Simulation summary

Calculations on the reaction Si2Cl6 → Si(SiCl3)Cl2* + Cl* at a full inhibitor layer of butanethiol (bound by BuSH → C4H9S* + ½ H2; 6.1 per nm²) on bare Cu(111) (1.48 nm² cell, gas at 10 Pa) with transition-state theory on r²SCAN+rVV10 (remark: not checked against measurements; a surface atom is drawn up, over an unknown barrier; from a constrained structure, not a true saddle; its electronic state is in doubt; the final products' energy is unknown; with estimated vibrations) yield a common logarithm of the net per-site reaction rate in s⁻¹ at 250 °C, competition from other reactions ignored of -22.4, a common logarithm of the net per-site reaction rate in s⁻¹ at 400 °C, competition from other reactions ignored of -17.4 and a common logarithm of the net per-site reaction rate in s⁻¹ at 550 °C, competition from other reactions ignored of -14.2.

Calculations on the reaction Ru(EtCp)2 → C14H17Ru* + H* (by C-H scission; Ru(EtCp)2 = bis(ethylcyclopentadienyl)ruthenium) at a full inhibitor layer of aniline (bound by aniline → C6H6N* + ½ H2; 3.4 per nm²) on bare WC(0001), ending in W (0.88 nm² cell, gas at 10 Pa) with transition-state theory on optB88-vdW//r²SCAN+rVV10 (remark: not checked against measurements; an unconfirmed saddle; assumes that the H is carried off; crowded by its periodic images; other bonds change too; with estimated vibrations) yield a common logarithm of the net per-site reaction rate in s⁻¹ at 150 °C, competition from other reactions ignored of -4.4, a common logarithm of the net per-site reaction rate in s⁻¹ at 250 °C, competition from other reactions ignored of -3.6 and a common logarithm of the net per-site reaction rate in s⁻¹ at 350 °C, competition from other reactions ignored of -3.1.

Calculations on the reaction HfCp(OMe)3 → C8H13HfO3* + H* (by C-H scission; HfCp(OMe)3 = (cyclopentadienyl)trimethoxohafnium) at a full inhibitor layer of (dimethylamino)trimethylsilane (bound by SiMe3(NMe2) → SiC5H14N* + ½ H2; 2.0 per nm²) on bare W(110) (1.48 nm² cell, gas at 10 Pa) with transition-state theory on optB88-vdW//r²SCAN+rVV10 (remark: not checked against measurements; assumes that the H is carried off; the inhibitors move aside, over an unknown barrier; with estimated vibrations) yield a common logarithm of the net per-site reaction rate in s⁻¹ at 150 °C, competition from other reactions ignored of -7.5, a common logarithm of the net per-site reaction rate in s⁻¹ at 250 °C, competition from other reactions ignored of -7.5 and a common logarithm of the net per-site reaction rate in s⁻¹ at 350 °C, competition from other reactions ignored of -7.5.

Calculations on the reaction [C4H12NSi]* + Ru(tmm)(CO)3 → [C4H12NSi]Ru(tmm)(CO)2* + CO (Ru(tmm)(CO)3 = tricarbonyl(trimethylenemethane)ruthenium) at a full inhibitor layer of bis(dimethylamino)dimethylsilane (bound by SiMe2(NMe2)2 + H* → SiC4H12N* + C2H7N; 2.0 per nm²), less one molecule per cell, on β-Si3N4(0001) with 6.0 OH/nm² and 6.0 NH/nm² (1.50 nm² cell, gas at 10 Pa) with transition-state theory on rev-vdW-DF2//r²SCAN+rVV10 (remark: not checked against measurements; an unconfirmed saddle; the slab has a lower form; with estimated vibrations) yield a common logarithm of the net per-site reaction rate in s⁻¹ at 150 °C, competition from other reactions ignored of -22.4, a common logarithm of the net per-site reaction rate in s⁻¹ at 250 °C, competition from other reactions ignored of -18.3 and a common logarithm of the net per-site reaction rate in s⁻¹ at 350 °C, competition from other reactions ignored of -15.6.

Calculations on the reaction OH* + aniline → NHPh* + H2O on amorphous SiO2 with 4.1 OH/nm² (1.45 nm² cell, gas at 10 Pa) with transition-state theory on ωB97M-V//r²SCAN+rVV10 (remark: r2SCAN+rVV10 missed its lab check on sticking probabilities; one patch of a glass that a learned potential made; the slab has a lower form) yield a common logarithm of the net per-site reaction rate in s⁻¹ at 150 °C, competition from other reactions ignored of -10.1, a common logarithm of the net per-site reaction rate in s⁻¹ at 250 °C, competition from other reactions ignored of -8.3, a common logarithm of the net per-site reaction rate in s⁻¹ at 350 °C, competition from other reactions ignored of -7.2 and a common logarithm of the net per-site reaction rate in s⁻¹ at 450 °C, competition from other reactions ignored of -6.3.

With transition-state theory on optB88-vdW//r²SCAN+rVV10, we obtain for the reaction MoCp2H2 → MoH(C5H5)2* + H* (MoCp2H2 = bis(cyclopentadienyl)dihydridomolybdenum) at a full inhibitor layer of aniline (bound by aniline → C6H6N* + ½ H2; 2.6 per nm²), less one molecule per cell, on clean Mo(110) (1.54 nm² cell, gas at 10 Pa) (remark: not checked against measurements; assumes that the H is carried off; with estimated vibrations) a common logarithm of the net per-site reaction rate in s⁻¹ at 150 °C, competition from other reactions ignored of 4.2, a common logarithm of the net per-site reaction rate in s⁻¹ at 250 °C, competition from other reactions ignored of 4.2 and a common logarithm of the net per-site reaction rate in s⁻¹ at 350 °C, competition from other reactions ignored of 4.1.

With transition-state theory on ωB97M-V//r²SCAN+rVV10, we obtain for the reaction Ru(tmm)(CO)3 → Ru(tmm)(CO)2* + CO (Ru(tmm)(CO)3 = tricarbonyl(trimethylenemethane)ruthenium) at a full inhibitor layer of butanal (bound by butanal + H* → C4H9O*; 3.0 per nm²), less one molecule per cell, on hydroxylated monoclinic ZrO2(-111) with 4.5 bridging OH nm⁻² (1.33 nm² cell, gas at 10 Pa) (remark: not checked against measurements; with estimated vibrations) a common logarithm of the net per-site reaction rate in s⁻¹ at 150 °C, competition from other reactions ignored of -11.7, a common logarithm of the net per-site reaction rate in s⁻¹ at 250 °C, competition from other reactions ignored of -9.7 and a common logarithm of the net per-site reaction rate in s⁻¹ at 350 °C, competition from other reactions ignored of -8.4.

With transition-state theory on HSE06-D3(BJ)//r²SCAN+rVV10, we obtain for the reaction [C2H5O]* + Mo(NtBu)2(NMe2)2 → NMe2* + [C2H5O]Mo(NtBu)2(NMe2) (Mo(NtBu)2(NMe2)2 = bis(tert-butylimido)bis(dimethylamido)molybdenum) at a full inhibitor layer of ethanol (bound by EtOH + OH* → C2H5O* + H2O; 5.4 per nm²) on amorphous Al2O3 with 7.2 OH/nm² (1.11 nm² cell, gas at 10 Pa) (remark: not checked against measurements; crowded by its periodic images; from a constrained structure, not a true saddle; in the adsorbed product the ligand only bridges to the surface; one patch of a glass that a learned potential made; the constraint may raise the top; the products lie above the transition state; the slab has a lower form; with estimated vibrations) a common logarithm of the net per-site reaction rate in s⁻¹ at 150 °C, competition from other reactions ignored of -20.7, a common logarithm of the net per-site reaction rate in s⁻¹ at 250 °C, competition from other reactions ignored of -17.8 and a common logarithm of the net per-site reaction rate in s⁻¹ at 350 °C, competition from other reactions ignored of -15.9.

Calculations on the reaction Ru(tmm)(CO)3 → Ru(tmm)(CO)2* + CO* (Ru(tmm)(CO)3 = tricarbonyl(trimethylenemethane)ruthenium) at a full inhibitor layer of butanal (bound by butanal → C4H7O* + ½ H2; 3.8 per nm²) on clean Ru(0001) (1.57 nm² cell, gas at 10 Pa) with transition-state theory on r²SCAN+rVV10 (remark: not checked against measurements; from a constrained structure, not a true saddle; the inhibitors move aside, over an unknown barrier; the top may be a constrained point on the way into the layer; with estimated vibrations) yield a common logarithm of the net per-site reaction rate in s⁻¹ at 150 °C, competition from other reactions ignored of -18.9, a common logarithm of the net per-site reaction rate in s⁻¹ at 250 °C, competition from other reactions ignored of -15.6 and a common logarithm of the net per-site reaction rate in s⁻¹ at 350 °C, competition from other reactions ignored of -13.2.

Calculations on the reaction C3H9OSi* + H* → C3H10OSi at a full inhibitor layer of hexamethyldisilazane (bound by SiMe3(NHSiMe3) + H* → SiC3H9* + SiC3H11N; 2.5 per nm²) on amorphous HfO2 with 6.7 OH per nm² (1.19 nm² cell) with transition-state theory on rev-vdW-DF2//r²SCAN+rVV10 (remark: r2SCAN+rVV10 missed its lab check on layers' densities and losses; one patch of a glass that a learned potential made) yield a common logarithm of the net per-site reaction rate in s⁻¹ at 150 °C, competition from other reactions ignored of -4.7, a common logarithm of the net per-site reaction rate in s⁻¹ at 250 °C, competition from other reactions ignored of -0.4, a common logarithm of the net per-site reaction rate in s⁻¹ at 350 °C, competition from other reactions ignored of 2.6 and a common logarithm of the net per-site reaction rate in s⁻¹ at 450 °C, competition from other reactions ignored of 4.7.

Calculations on the reaction Ru(tmm)(CO)3 → Ru(tmm)(CO)2* + CO (Ru(tmm)(CO)3 = tricarbonyl(trimethylenemethane)ruthenium) at a full inhibitor layer of (dimethylamino)trimethylsilane (bound by SiMe3(NMe2) + H* → SiC3H9* + C2H7N; 2.7 per nm²), less one molecule per cell, on amorphous WO3 with an OH density of 4.1 nm⁻², as a model of native W oxide (1.46 nm² cell, gas at 10 Pa) with transition-state theory on HSE06-D3(BJ)//r²SCAN+rVV10 (remark: not checked against measurements; an unconfirmed saddle; one patch of a glass that a learned potential made; with estimated vibrations) yield a common logarithm of the net per-site reaction rate in s⁻¹ at 150 °C, competition from other reactions ignored of -11.9, a common logarithm of the net per-site reaction rate in s⁻¹ at 250 °C, competition from other reactions ignored of -9.6 and a common logarithm of the net per-site reaction rate in s⁻¹ at 350 °C, competition from other reactions ignored of -8.0.

Calculations on the reaction [CH3O]* + Ru(EtCp)2 → EtCp* + [CH3O]Ru(EtCp)* (Ru(EtCp)2 = bis(ethylcyclopentadienyl)ruthenium) at a full inhibitor layer of trimethoxy(phenyl)silane (bound by SiPh(OMe)3 → SiC8H11O2* + CH3O*; 1.1 per nm²), less one molecule per cell, on clean (100) surface of TiN (1.78 nm² cell, gas at 10 Pa) with transition-state theory on rev-vdW-DF2//r²SCAN+rVV10 (remark: not checked against measurements; an unconfirmed saddle; its electronic state is in doubt; the product can fall back, so it assumes a further step that takes 1 s; the separated products may be too high; with estimated vibrations) yield a common logarithm of the net per-site reaction rate in s⁻¹ at 150 °C, competition from other reactions ignored of -21.5, a common logarithm of the net per-site reaction rate in s⁻¹ at 250 °C, competition from other reactions ignored of -20.0 and a common logarithm of the net per-site reaction rate in s⁻¹ at 350 °C, competition from other reactions ignored of -19.1.

With transition-state theory on HSE06-D3(BJ)//r²SCAN+rVV10, we obtain for the reaction O-H* + Hf(MeCp)2Me(OMe) → O-Hf(MeCp)2Me* + MeOH (Hf(MeCp)2Me(OMe) = methoxo(methyl)bis(methylcyclopentadienyl)hafnium) on model native oxide of Cu: Cu2O(100), bridging OH coverage 5.6 per nm² (1.43 nm² cell, gas at 10 Pa) (remark: r2SCAN+rVV10 missed its lab check on sticking probabilities) a common logarithm of the net per-site reaction rate in s⁻¹ at 150 °C, competition from other reactions ignored of 3.3, a common logarithm of the net per-site reaction rate in s⁻¹ at 250 °C, competition from other reactions ignored of 1.9, a common logarithm of the net per-site reaction rate in s⁻¹ at 350 °C, competition from other reactions ignored of 0.9 and a common logarithm of the net per-site reaction rate in s⁻¹ at 450 °C, competition from other reactions ignored of 0.2.

With transition-state theory on r²SCAN+rVV10, we obtain for the reaction O-H* + Hf(NMe2)4 → O-Hf(NMe2)3* + HNMe2 (Hf(NMe2)4 = tetrakis(dimethylamido)hafnium) at a full inhibitor layer of trimethoxy(propyl)silane (bound by Si(nPr)(OMe)3 + H* → SiC5H13O2* + CH4O; 1.6 per nm²) on amorphous Ta2O5 with 4.7 OH per nm² (1.27 nm² cell, gas at 10 Pa) (remark: not checked against measurements; one patch of a glass that a learned potential made; other bonds change too; the slab has a lower form; with estimated vibrations) a common logarithm of the net per-site reaction rate in s⁻¹ at 150 °C, competition from other reactions ignored of 4.1, a common logarithm of the net per-site reaction rate in s⁻¹ at 250 °C, competition from other reactions ignored of 4.1 and a common logarithm of the net per-site reaction rate in s⁻¹ at 350 °C, competition from other reactions ignored of 3.6.